When the reaction HCOOH* → HCO* + OH* on Ru(0001) precovered with 2.5 acac per nm² (1.59 nm² cell, acac: acetylacetonate) is calculated with rev-vdW-DF2 (remark: this method missed its lab check on clean surfaces' barriers), the activation barrier relative to the adsorbed reactant is 0.15 eV.

We ran RPBE//rev-vdW-DF2 on the reaction SiHCl3* → SiHCl2* + Cl* on Si-terminated Mo3Si(110) precovered with 14.8 F per nm² (1.35 nm² cell) (remark: the surface itself rearranges; the layer rearranges into a lower form than its reference; the layer has a lower arrangement that the search missed; the barrier may be too high, as the path starts above the reactants' lowest state; counts from the reactant's rearranged layer; the top may be too high, as its layer is in a higher form than the reactant's; may include a further rebuilding of the surface; a lower path may have been missed; the reactant is unbound in this method, so this means little) and found that its activation barrier relative to the adsorbed reactant is 4.98 eV.

When the reaction Rh(EtCp)(chd)* → Rh(cyclo[CH2CHCHCHCHCH])(EtCp)* + H* on Rh(211) precovered with 7.3 CO per nm² (1.78 nm² cell, chd: 1,3-cyclohexadiene) is calculated with r²SCAN+rVV10//rev-vdW-DF2 (remark: the same calculation in rev-vdW-DF2 missed its lab check on clean surfaces' barriers; the barrier may be far too high, as the path may not begin at the reactant's lowest pose; the barrier may be too low, as DFT didn't follow the whole path; the slab's lower magnetic state isn't used), the activation barrier relative to the adsorbed reactant is 1.70 eV and the ETS relative to the gas-phase reactant is -1.52 eV.

When the reaction CH3C(C)CH3* → CH3C(C)CH2* + H* on Al-terminated D023-ZrAl3(110) is calculated with r²SCAN+rVV10//rev-vdW-DF2 (remark: the same calculation in rev-vdW-DF2 missed its lab check), the activation barrier relative to the adsorbed reactant is 1.40 eV.

We ran optB88-vdW//rev-vdW-DF2 on the decomposition of surface-bound CH3F to surface-bound CH3 and F on Si-terminated ZrSi2(021) (c < a < b) (remark: the same calculation in rev-vdW-DF2 missed its lab check; a structure isn't fully relaxed) and found that its activation barrier relative to the adsorbed reactant is 0.77 eV and its ETS relative to the gas-phase reactant is 0.42 eV.

We ran RPBE//rev-vdW-DF2 on the reaction HCOOH* → CHOH* + O* on Mo(321) precovered with 1.8 acac per nm² (1.67 nm² cell, acac: acetylacetonate) (remark: the layer has a lower arrangement that the search missed) and found that its activation barrier relative to the adsorbed reactant is 1.01 eV and its activation energy of the reverse reaction from the separately adsorbed products is 2.02 eV.

When the reaction AlH(CH3)2* → AlH(CH3)* + CH3* on Al/Co-terminated CoAl(110) precovered with 6.6 CH3 per nm² (simulation cell of 0.91 nm² in the surface plane) is calculated with RPBE//rev-vdW-DF2 (remark: the layer rearranges into a higher form than its reference, and a lower one may exist; the saddle has no imaginary mode on a rigid slab), the activation barrier relative to the adsorbed reactant is 1.19 eV and the activation energy of the reverse reaction from the separately adsorbed products is 0.97 eV.

We ran RPBE//rev-vdW-DF2 on the elementary step SiHCl3* → SiCl3* + H* on the Si termination of NbSi2(10-12) at 5.2 nm⁻² I precoverage (simulation cell of 1.53 nm² in the surface plane) (remark: the surface itself rearranges; the reactant is unbound in this method, so this means little) and found that its activation barrier relative to the adsorbed reactant is 1.34 eV.

When the step cyclo[CH(SiI)CHCHCHCH]* → cyclo[CH(Si)CHCHCHCH]* + I* on silicon-terminated HfSi(210) (axes b < c < a) is calculated with r²SCAN+rVV10//rev-vdW-DF2 (remark: the same calculation in rev-vdW-DF2 missed its lab check), the activation barrier relative to the adsorbed reactant is 0.28 eV.

We ran RPBE//rev-vdW-DF2 on the reaction Ni(CH2CHCH2)(Cp)* → Ni(CH2CHCH2)* + (Cp)* on Ni/Si-terminated NiSi(111) precovered with 2.6 H per nm² (simulation cell of 1.16 nm² in the surface plane) (remark: the layer rearranges into a higher form than its reference, and a lower one may exist; the barrier may be too high, as the path starts above the reactants' lowest state; DFT didn't follow the whole path; the reactant is unbound in this method, so this means little) and found that its activation barrier relative to the adsorbed reactant is 0.69 eV.

When the reaction CH3OH* → CH3* + OH* on Ir(211) precovered with 12.8 F per nm² (1.09 nm² cell) is calculated with r²SCAN+rVV10//rev-vdW-DF2 (remark: the same calculation in rev-vdW-DF2 missed its lab check on clean surfaces' barriers; the barrier may be far too high, as the path may not begin at the reactant's lowest pose), the activation barrier relative to the adsorbed reactant is 1.83 eV and the coverage-induced shift of the transition-state energy from its clean-surface value, both relative to the gas phase is -0.11 eV.

We ran RPBE//rev-vdW-DF2 on the reaction HfHCp(NH)* → HfCp(NH)* + H* on Hf/N-terminated HfN(100) and found that its activation barrier relative to the adsorbed reactant is 1.18 eV.

When AlFI_ads → AlF_ads + I_ads on aluminum-terminated NiAl(100) is calculated with optB88-vdW//rev-vdW-DF2 (remark: the same calculation in rev-vdW-DF2 missed its lab check; the saddle is mainly another motion than the bond's breaking), the activation barrier relative to the adsorbed reactant is 0.03 eV.

When SiH3CH3(ads) → SiH2CH3(ads) + H(ads) on Si-terminated IrSi(011), axes b < a < c, at an F precoverage of 5.1 nm⁻² (simulation cell of 1.57 nm² in the surface plane) is calculated with rev-vdW-DF2 (remark: this method missed its lab check on clean surfaces' barriers; it may split as it lands), the activation barrier relative to the adsorbed reactant is 0.09 eV.

When the reaction Si3H8* → SiH3SiH2* + SiH3* on Ru/Si-terminated CsCl-type RuSi(110) precovered with 14.4 Si per nm² (0.97 nm² cell) is calculated with optB88-vdW//rev-vdW-DF2 (remark: the same calculation in rev-vdW-DF2 missed its lab check on clean surfaces' barriers), the activation barrier relative to the adsorbed reactant is 1.20 eV and the ETS relative to the gas-phase reactant is 0.56 eV.

We ran r²SCAN+rVV10//rev-vdW-DF2 on CCHNH2* → CCHNH* + H* on Co/Si-terminated CoSi2(110) (remark: the same calculation in rev-vdW-DF2 missed its lab check) and found that its activation barrier relative to the adsorbed reactant is 0.99 eV.

We ran r²SCAN+rVV10//rev-vdW-DF2 on the reaction Co(CH2CHCH2)(CO)3* → Co(CO)3* + CH2CHCH2* on Co/Si-terminated CoSi(100) precovered with 5.1 I per nm² (simulation cell of 1.56 nm² in the surface plane) (remark: the same calculation in rev-vdW-DF2 missed its lab check on clean surfaces' barriers; the slab's lower magnetic state isn't used) and found that its activation barrier relative to the adsorbed reactant is 0.83 eV.

We ran RPBE//rev-vdW-DF2 on SiFI2_ads → SiFI_ads + I_ads on silicon-terminated Mo5Si3(110) (remark: further bonds break past the saddle) and found that its activation barrier relative to the adsorbed reactant is 0.03 eV.

We ran optB88-vdW//rev-vdW-DF2 on ring opening of adsorbed cyclo[CCCCHCH] to adsorbed CCHCHCC on the mixed Si/Ti-terminated Ti5Si3(0001) surface (remark: the same calculation in rev-vdW-DF2 missed its lab check; the program warned about an electronic state) and found that its activation barrier relative to the adsorbed reactant is 1.32 eV.

We ran r²SCAN+rVV10//rev-vdW-DF2 on the reaction TiCp2* → Ti(Cp)* + (Cp)* on N/Ti-terminated TiN(100) (remark: the same calculation in rev-vdW-DF2 missed its lab check; the saddle has no imaginary mode on a rigid slab; DFT didn't follow the whole path) and found that its activation barrier relative to the adsorbed reactant is 0.51 eV.

We ran optB88-vdW//rev-vdW-DF2 on SiHBr2* dissociation to SiHBr* and Br* on Mo/Si-terminated t-MoSi2(110) (remark: the same calculation in rev-vdW-DF2 missed its lab check; the saddle has no imaginary mode on a rigid slab; the saddle is mainly another motion than the bond's breaking) and found that its activation barrier relative to the adsorbed reactant is 0.24 eV.

When the decomposition of surface-bound SiHCl3 to surface-bound SiHCl2 and Cl on Si-terminated TaSi2(10-12) bearing an Cl precoverage of 7.9 per nm² (simulation cell of 1.53 nm² in the surface plane) is calculated with rev-vdW-DF2 (remark: this method missed its lab check on clean surfaces' barriers; the surface itself rearranges; the layer rearranges into a lower form than its reference; the layer has a lower arrangement that the search missed; counts from the reactant's rearranged layer; the top may be too high, as its layer is in a higher form than the reactant's; may include a further rebuilding of the surface), the activation barrier relative to the adsorbed reactant is 1.82 eV.

When the reaction Ti(N(CH3)2)2Cl2* → Ti(N(CH3)2)Cl2* + N(CH3)2* on Al-terminated Al3Ti(110) precovered with 8.6 Cl per nm² (simulation cell of 1.4 nm² in the surface plane) is calculated with r²SCAN+rVV10//rev-vdW-DF2 (remark: the same calculation in rev-vdW-DF2 missed its lab check on clean surfaces' barriers; the surface itself rearranges; may include the slab's own magnetism; the program warned about an electronic state; may include a further rebuilding of the surface; the layer is metastable; only an estimate, as no saddle converged), the activation barrier relative to the adsorbed reactant is 3.32 eV and the ETS relative to the gas-phase reactant is 2.64 eV.

When the reaction SiHCl3* → SiCl3* + H* on Si-terminated C54-TiSi2(111) precovered with 10.3 Cl per nm² (1.36 nm² cell) is calculated with RPBE//rev-vdW-DF2 (remark: the surface itself rearranges; the layer rearranges into a lower form than its reference; the layer has a lower arrangement that the search missed; the barrier may be too high, as the path starts above the reactants' lowest state; counts from the reactant's rearranged layer; the top may be too high, as its layer is in a higher form than the reactant's; may include a further rebuilding of the surface; a lower path, on which other bonds change too, may exist; the reactant is unbound in this method, so this means little), the activation barrier relative to the adsorbed reactant is 1.77 eV.